Calculated properties

Crystal	Space group	Case	Theory	Remark	Electron affinity [eV]
GeI<sub>2</sub>	P-3m1, No. 164	sheet, 1-layer	DFT-LDA	-	3.84
(100) Cs<sub>2</sub>CaI<sub>4</sub> surface	I4/mmm, No. 139	15.1 Å thick	r²SCAN+D3(BJ)	-	1.50
MgSn<sub>4</sub>ZnO<sub>6</sub>	-	neutral Mg-on-Sn antisite (site 3 of 4) in a sheet, cell size N<sub>atoms</sub> = 36	GGA-PBEsol	doubtful	2.65
(010) Y<sub>6</sub>NiBr<sub>10</sub> surface	P-1, No. 2	8.1 Å thick	GGA-PBEsol	-	3.44
Ge<sub>2</sub>Si<sub>10</sub>H<sub>3</sub>	-	sheet	DFT-LDA	-	3.97
SnTeS<sub>4</sub>	Pmn2<sub>1</sub>, No. 31	sheet, 3L	r²SCAN+D3(BJ)	-	5.11
(010) ZnSnAsSb surface	Cc, No. 9	12.9 Å thick	DFT-LDA	-	4.52
(110) SnHg<sub>3</sub>Se<sub>4</sub> surface	Pmn2<sub>1</sub>, No. 31	11.4 Å thick	rev-vdW-DF2	-	3.68
(100) PbSnSe<sub>2</sub> surface	P4/nmm, No. 129	6.5 Å thick	HSE06 hybrid DFT	-	3.88
GaAl2Te3	C2/m	sheet, 1 layer	DFT-LDA	-	3.28
hexagonal YH3O3	P63/m	(0001) surface, 3.5 Å film	SCAN	-	0.99
SrMg<sub>2</sub>I<sub>6</sub>	-	substitutional Cl on the I site (next to 2 Mg and 1 Sr) in a sheet, sublattice concentration 1/18	HSE06 hybrid DFT	-	2.62
VCl<sub>3</sub>	P-31m, No. 162	sheet, 2L	r²SCAN+D3(BJ)	-	6.09
(001) LiO surface	Pnma, No. 62	15.4 Å thick	r²SCAN+rVV10	-	2.07
Pd2GeO6	C2/m	sheet, 2 layers	GGA-PBEsol	-	6.45
LiP	P21/c	(010) surface, 4.9 Å film	DFT-LDA	-	4.21
(1 0 0) tetragonal TaCaNO₂ surface	I4/mcm, tetragonal	5.4 Å film	HSEsol	-	2.21
(101) PdS surface	P4<sub>2</sub>/mmc, No. 131	15.1 Å thick	HSE06 hybrid DFT	-	5.19
(101) Rb<sub>2</sub>TeO<sub>2</sub>F<sub>4</sub> surface	I4/m, No. 87	15.3 Å thick	r2SCAN meta-GGA	-	2.56
GeSi4	I41/amd	(001) surface, 13.7 Å film, hydrogen-capped	MS-B86bl	-	3.72
Hf<sub>3</sub>ZrS<sub>2</sub>Se<sub>6</sub>	-	sheet	HSEsol	-	4.96
(11-20) KLi<sub>2</sub>As surface	R-3m, No. 166	11.0 Å thick	TASK	-	1.14
(110) ScCuSnS<sub>3</sub> surface	Cmc2<sub>1</sub>, No. 36	3.6 Å thick	GGA-PBEsol	-	3.47
(010) CaMnF<sub>6</sub> surface	C2/m, No. 12	5.7 Å thick	r²SCAN+rVV10	-	5.53